Q: What does harmonic transition-state theory on optB88-vdW//rev-vdW-DF2 give for the reaction RuH(PF3)4* → Ru(PF3)4* + H* on Ru(0001) (remark: the same calculation in rev-vdW-DF2 missed its lab check on barriers; a bond is so stretched that an adsorbate may be little more than its pieces)?
A: The log10 k_fwd (s⁻¹) at 200 °C is 12.4, the log10 k_fwd (s⁻¹) at 300 °C is 12.6 and the log10 k_fwd (s⁻¹) at 400 °C is 12.7.

Q: What does harmonic transition-state theory on rev-vdW-DF2 give for the reaction HCHO* → CH2* + O* on Mo(110) precovered with 10.7 O per nm² (1.12 nm² cell) (remark: this method missed its lab check on clean surfaces' barriers; the layer has a lower arrangement that the search missed)?
A: The log10 k_fwd (s⁻¹) at 200 °C is 4.3, the log10 k_fwd (s⁻¹) at 300 °C is 5.9 and the log10 k_fwd (s⁻¹) at 400 °C is 7.0.

Q: What does harmonic transition-state theory on r²SCAN+rVV10//rev-vdW-DF2 give for the reaction Rh(CH3C(O)CHC(CH2)O)(acac)2* → Rh(acac)2* + CH3C(O)CHC(CH2)O* on Rh(111) precovered with 23.5 B per nm² (1.57 nm² cell, acac: acetylacetonate) (remark: the same calculation in rev-vdW-DF2 missed its lab check on clean surfaces' barriers; the surface itself rearranges; the layer rearranges into a lower form than its reference; the layer has a lower arrangement that the search missed; the energy of spin polarization is rev-vdW-DF2's; counts from the reactant's rearranged layer; the search may have missed a lower arrangement of the layer; the slab's lower magnetic state isn't used)?
A: The log10 k_fwd (s⁻¹) at 200 °C is 8.2, the log10 k_fwd (s⁻¹) at 300 °C is 9.2 and the log10 k_fwd (s⁻¹) at 400 °C is 9.9.